Simulation summary

We ran optB88-vdW on tetragonal Fe4Mn3Pt intermetallic (P4/mmm) (remark: doubtful: it includes the strain energy of another functional's geometry) and found that its E_form is 0.08 eV per atom.